{"formula": "WRuCu2Al6", "sg": "Amm2", "case": "(010) surface, 4.3 Å film", "xc": "SOGGA", "calculated energy gap [eV]": 0.00}
{"formula": "TaW2Mo", "sg": "Fm-3m", "case": "neutral W vacancy, 32-atom cell", "xc": "PBEsol", "DOS within ~0.4 eV of EF [states/eV per atom]": 0.565}
{"formula": "Sr2TlInI6", "sg": "R3, #146", "case": "neutral vacancy on the strontium sublattice (site 2 of 2), 30-atom simulation cell", "xc": "HSE06", "avg. 1NN radial relaxation around the defect (+ outward, − inward) [Å]": 0.298, "maximum host-atom displacement [Å]": 0.820}
{"formula": "Cr4GeC2As", "sg": "P-6m2, #187", "case": "(11-20) facet, 5.9 Å thick film", "xc": "PBEsol+DMFT", "largest screened d-shell local moment in the paramagnetic phase [μB]": 1.855, "largest equal-time local magnetic moment of any d shell [μB]": 2.602}
{"formula": "ordered Zr0.5Ti0.5Pd", "sg": "P4/mmm, #123", "xc": "r2SCAN-L", "DOS within ~0.2 eV of EF [states/eV per atom]": 0.889, "average Fermi velocity [10⁵ m/s]": 3.765}
{"formula": "Ru2AgCu3", "sg": "Amm2, #38", "case": "(010) facet, 6.3 Å thick film", "xc": "HSE06", "DOS within ~0.2 eV of EF [states/eV per atom]": 0.433}
{"formula": "ordered In0.6Al0.4P0.8Sb0.2", "sg": "Cm, #8", "case": "neutral vacancy on the indium sublattice (site 3 of 3), 30-atom simulation cell", "xc": "WC", "largest on-site spin moment [μB]": 0.603}
{"formula": "HfPd6Zn5", "sg": "Cmmm, #65", "case": "(010) facet, 18.1 Å thick film", "xc": "vdW-DF3-opt1", "DOS within ~0.2 eV of EF [states/eV per atom]": 0.472}
{"formula": "Fe3Pt5Ni2", "sg": "P2/m", "xc": "PBEsol", "calculated energy gap [eV]": 0.00}
{"formula": "GaAl2PSb2", "sg": "P3m1, #156", "xc": "r2SCAN", "length of lattice vector a [Å]": 4.207, "length of lattice vector c [Å]": 10.31}
{"formula": "Li2TlBiCl6", "sg": "R-3, #148", "case": "sodium dopant on a lithium site, 1/6 substitution", "xc": "MACE-MPA-0 (machine-learned potential)", "substitutional energy [eV]": 0.02}
{"formula": "Ti4MnSe8", "sg": "F-43m", "case": "(001) surface, 15.5 Å film", "xc": "r2SCAN", "remark": "doubtful", "electron work function [eV]": 5.00}
{"formula": "ordered GaP0.2As0.6Sb0.2", "sg": "R3m, #160", "xc": "PBEsol", "single-crystal elastic constant C44 [GPa]": 35.94, "Poisson's ratio (Hill)": 0.253, "empirical Vickers hardness estimate [GPa]": 5.950, "aggregate compressional wave velocity VP [km/s]": 4.793, "transverse sound velocity vt of the polycrystalline aggregate [km/s]": 2.758, "Debye temperature (elastic) [K]": 319.4}
{"formula": "Al10As8BiP", "sg": "P-4, #81", "xc": "r2SCAN", "formation energy [eV atom⁻¹]": -0.56}
{"formula": "MoFeRh14", "sg": "P4/mmm, #123", "case": "silver dopant on a rhodium site (site 2 of 5), 1/28 substitution", "xc": "r2SCAN", "remark": "doubtful", "substitutional energy [eV]": 0.41}
{"formula": "RhAuCuZn", "sg": "F-43m, #216", "case": "neutral vacancy on the rhodium sublattice, 32-atom simulation cell", "xc": "HSE06", "DOS within ~0.4 eV of EF [states/eV per atom]": 0.214}
{"formula": "CrCuAl", "sg": "P4/nmm, #129", "xc": "r2SCAN+SOC", "DOS within ~0.4 eV of EF [states/eV per atom]": 0.412}
{"formula": "TiFe4Zn", "sg": "F-43m, #216", "case": "neutral iron antisite on the zinc site, 24-atom supercell, elemental reference states", "xc": "PET-OMat-S (machine-learned potential)", "defect formation enthalpy ΔHf [eV]": 0.21}
{"formula": "Hf4NbN4", "sg": "I4/m, #87", "xc": "PBEsol", "DOS within ~0.2 eV of EF [states/eV per atom]": 0.324, "Hill-averaged shear modulus GH [GPa]": 149.9, "modulus of elasticity (Hill average) [GPa]": 376.1, "single-crystal elastic constant C11 [GPa]": 487.6, "single-crystal elastic constant C12 [GPa]": 179.4, "single-crystal elastic constant C13 [GPa]": 111.8}
{"formula": "Sr4GeTeI2", "sg": "P2/m", "case": "neutral Te-on-Sr antisite (next to 2 Ge, 3 I and 1 Te), 32-atom cell", "xc": "r2SCAN", "avg. 1NN radial relaxation around the defect (+ outward, − inward) [Å]": 0.160, "maximum host-atom displacement [Å]": 0.347}
{"formula": "Rh3In", "sg": "Pmmn, #59", "case": "(100) facet, 4.5 Å thick film", "xc": "r2SCAN", "DOS within ~0.2 eV of EF [states/eV per atom]": 0.929}
{"formula": "YCu4Ga", "sg": "Cmmm", "case": "Zn substituting for Ga, 1 in 6", "xc": "r2SCAN", "substitutional energy [eV]": 0.48}
{"formula": "BaPd2Al", "sg": "R-3m, #166", "case": "neutral vacancy on the palladium sublattice, 52-atom simulation cell", "xc": "r2SCAN+rVV10", "DOS within ~0.4 eV of EF [states/eV per atom]": 0.454}
{"formula": "Cr2MoVO6", "sg": "R3, #146", "case": "antimony dopant on a chromium site (site 2 of 2), 1/8 substitution", "xc": "PBEsol", "remark": "doubtful", "substitutional energy [eV]": 4.33}
{"formula": "NbMnIrAl", "sg": "F-43m, #216", "case": "(110) facet, 4.3 Å thick film", "xc": "r2SCAN", "remark": "doubtful", "electron affinity (EA) [eV]": 4.45}
{"formula": "SrRu2Ge2", "sg": "I4/mmm, #139", "case": "(100) facet, 8.6 Å thick film", "xc": "r2SCAN", "electron work function [eV]": 4.01}
{"formula": "Rh2Cu2Zn3", "sg": "R-3m", "case": "(0001) surface, 6.0 Å film", "xc": "MS-PBEl", "remark": "doubtful: it includes the strain energy of another functional's geometry", "surface energy γ [J m⁻²]": 1.48}
{"formula": "Pt5GaP", "sg": "P4/mmm, #123", "case": "neutral platinum self-interstitial, 28-atom supercell, elemental reference states", "xc": "r2SCAN", "defect formation enthalpy ΔHf [eV]": 3.04}
{"formula": "Y3RhSi3", "sg": "P-1, #2", "case": "bismuth dopant on a silicon site (next to 1 Rh, 1 Si and 7 Y), 1/12 substitution", "xc": "optB88-vdW", "remark": "doubtful: it includes the strain energy of another functional's geometry", "substitutional energy [eV]": 0.91}
{"formula": "InGa3P3As", "sg": "R3m", "case": "(11-20) surface, 9.9 Å film", "xc": "r2SCAN+D4", "surface energy γ [J m⁻²]": 0.81}
{"formula": "ZrIn2Al", "sg": "I4/mmm, #139", "case": "(100) facet, 10.3 Å thick film", "xc": "r2SCAN+D3(BJ)", "surface energy γ [J m⁻²]": 1.62}
{"formula": "Ni5Zn2As", "sg": "I4/mmm, #139", "case": "(100) facet, 5.4 Å thick film", "xc": "HSE06", "remark": "doubtful: it includes the strain energy of another functional's geometry", "surface energy γ [J m⁻²]": 1.60}